Pt5GeSi (P4/mmm) was studied in r²SCAN, where its net spin moment equals 0.00 μB per atom.

Within r²SCAN, Os3Be5Si (P-62m) is found to have a net spin moment of 0.00 μB per atom.

Within r²SCAN+rVV10, tetragonal PaPS (I4/mmm) is found to have a net spin moment of 0.00 μB per atom.

tetragonal Ba2MnNbO6 (I4/mmm) was studied in PBE, where its net spin moment equals 0.00 μB per atom.

Within r²SCAN+U, monoclinic Ca4Mn3SnO12 (P21/c) (remark: the magnetic order is undecided) is found to have a net spin moment of 0.15 μB per atom.

beta-PbO2 (P42/mnm) was studied in r²SCAN, where its net spin moment equals 0.00 μB per atom.

Within r²SCAN+rVV10, orthorhombic Mg(OH)2 (Pna21) is found to have a net spin moment of 0.00 μB per atom.

Within r²SCAN, tetragonal GdAgSn2 (P4/mmm) is found to have a net spin moment of 0.00 μB per atom.

Within HSE06, trigonal SrHfF6 (P-31c) is found to have a net spin moment of 0.00 μB per atom.

trigonal Tl2S (P31m) was studied in r²SCAN+rVV10, where its net spin moment equals 0.00 μB per atom.

orthorhombic NaCaPt2As2 (Pmc21) was studied in r²SCAN, where its net spin moment equals 0.00 μB per atom.

hexagonal MnPdAs (P-62m) was studied in r²SCAN+rVV10, where its net spin moment equals 1.35 μB per atom.